Within DFT-r2SCAN, vacancy-assisted silver migration in hexagonal palladium silicide (P-62m, No. 189) (substitutional on the Pd site, paired with V_Pd) is found to have a net atomic charge of Ag from Bader analysis, lowest-energy state of 0.12 e, a local magnetic moment on Ag in the most stable configuration of 0 Bohr magnetons, a defect relaxation volume in the ground state of -3.6 Å^3, a shortest Ag–Si interatomic distance in the most stable configuration of 2.68 Å and a shortest Ag–Pd interatomic distance in the most stable configuration of 2.78 Å.